crystal & symmetry & functional & energy separation ΔE to the next valence band [eV] \\
\hline
Rb3K(TeO3)2 & P-3m1 & r2SCAN meta-GGA & 0.00 \\
Rb$_3$SrPb$_2$F$_9$ & #164 & r2SCAN meta-GGA & 1.75 \\
PmP$_3$O$_9$ & #9 & r2SCAN meta-GGA & 0.00 \\
Na$_3$O(OH) & #46 & r2SCAN meta-GGA & 0.00 \\
C$_{14}$H$_{13}$BrN$_2$PdS & #2 & r2SCAN+rVV10 & 0.03 \\
Rb2SnS3 & C2/m & r2SCAN+rVV10 & 0.00 \\
BaTeSe3 & Pnma & r2SCAN+rVV10 & 0.00 \\
Rb$_3$CeAc$_3$O$_8$ & #166 & r2SCAN meta-GGA & 0.00 \\
KAuH$_2$F$_8$ & #12 & r2SCAN meta-GGA & 0.17 \\
Li6HfZr2N6 & P-31m & r2SCAN meta-GGA & 0.00 \\
KNaBeBr$_4$ & #11 & r2SCAN+rVV10 & 0.15 \\
Rb3Ho2BiS6 & C2/m & r2SCAN+rVV10 & 0.28 \\
tantalum(V) nitride (Ta$_3$N$_5$) & #63 & r2SCAN meta-GGA & 0.24 \\
RbVO$_2$(HPO$_4$) & #61 & r2SCAN meta-GGA & 0.00 \\
SrSc$_2$Se$_4$ & #62 & r2SCAN+rVV10 & 0.12 \\
Rb3Y(BO3)2 & P-3m1 & r2SCAN meta-GGA & 0.22 \\
Rb$_5$InBr$_6$ & #12 & r2SCAN+rVV10 & 1.26 \\
ZnHfF$_6$ & #148 & r2SCAN meta-GGA & 0.00 \\
LiAc(CN$_2$)$_2$ & #11 & r2SCAN meta-GGA & 0.13 \\
Ga$_2$Sn$_2$Se$_5$ & #33 & r2SCAN+rVV10 & 0.09 \\
Rb$_2$SmTmS$_4$ & #10 & r2SCAN+rVV10 & 0.00 \\
Mg4SnGe & P4/mmm & r2SCAN meta-GGA & 0.00 \\
LiBaScTe3 & Cmcm & r2SCAN+rVV10 & 0.06 \\
Na$_6$P$_4$O$_{10}$·4H$_2$O & #2 & r2SCAN meta-GGA & 1.11 \\